Calculated properties

| Formula | Space group | System | Functional | Remark | Result |
|---|---|---|---|---|---|
| RuIr6Ga | P4/mmm | neutral Ru vacancy, 32-atom cell | MS1 | - | electronic density of states near the Fermi level (within about 0.4 eV) 0.818 states/eV per atom |
| Cu2 Ge1 S3 | Imm2 | In_{Ge} defect, substituted fraction x = 1/5 | DFT (r2SCAN) | - | electronic density of states near the Fermi level (within about 0.4 eV) 0.245 states/eV per atom |
| Cu3Au-type Pt3In | - | Ga_{Pt} defect, substituted fraction x = 1/24 | hybrid DFT (HSE06) | - | electronic density of states near the Fermi level (within about 0.4 eV) 0.427 states/eV per atom |
| Co3 Fe4 Ni3 | Pm | - | DFT (PBEsol) | doubtful | electronic density of states near the Fermi level (within about 0.4 eV) 1.170 states/eV per atom; spin polarization P close to the Fermi level -6.09 %; largest local magnetic moment (spin contribution) 2.230 Bohr magnetons |
| Ca1 Pt2 Y1 | P4/mmm | - | hybrid DFT (HSE06) | - | electronic density of states near the Fermi level (within about 0.4 eV) 0.370 states/eV per atom |
| As1 Ba1 Ga1 Rh2 | I4mm | Hg_{Ga} defect, substituted fraction x = 1/5 | DFT (r2SCAN) | - | electronic density of states near the Fermi level (within about 0.4 eV) 0.312 states/eV per atom |
| Al10 Cu2 Pt3 | I4/mmm | - | DFT (r2SCAN) | - | electronic density of states near the Fermi level (within about 0.4 eV) 0.345 states/eV per atom |
| Rh1 Y3 Zn2 | P4/mmm | - | DFT-LDA | - | electronic density of states near the Fermi level (within about 0.4 eV) 0.724 states/eV per atom |
| Cu6 La1 Si2 | P4/mmm | - | r2SCAN+SOC | - | electronic density of states near the Fermi level (within about 0.4 eV) 0.349 states/eV per atom |
| ordered Ga2.5Al0.5NAs2 | Cm | - | AM05 | - | electronic density of states near the Fermi level (within about 0.4 eV) 0.033 states/eV per atom |
| La1 O4 Sc2 | I41/amd | Lu_{Sc} defect, substituted fraction x = 1/8 | DFT (PBEsol) | - | electronic density of states near the Fermi level (within about 0.4 eV) 0.382 states/eV per atom |
| Pd2TeSe3 | Pc | neutral Pd vacancy (next to 4 Se and 2 Te), 24-atom cell | hybrid DFT (HSE06) | - | electronic density of states near the Fermi level (within about 0.4 eV) 0.444 states/eV per atom |
| HfV3Ga2N2 | P3m1 | O substituting for N (next to 3 Hf and 3 V), 1 in 8 | hybrid DFT (HSE06) | - | electronic density of states near the Fermi level (within about 0.4 eV) 0.399 states/eV per atom |
| Mg7 Sb1 | P-6m2 | Ag_{Mg} defect (site 2 of 3), substituted fraction x = 1/42 | hybrid DFT (HSE06) | doubtful | electronic density of states near the Fermi level (within about 0.4 eV) 0.309 states/eV per atom |
| Al1 Cu1 Rh14 | P4/mmm | - | r2SCAN+SOC | - | electronic density of states near the Fermi level (within about 0.4 eV) 1.238 states/eV per atom |
| Ni2 Si2 Ta1 Ti1 | Amm2 | neutral V_{Si} defect (14-fold site), supercell size: 24 atoms | hybrid DFT (HSE06) | - | electronic density of states near the Fermi level (within about 0.4 eV) 0.453 states/eV per atom |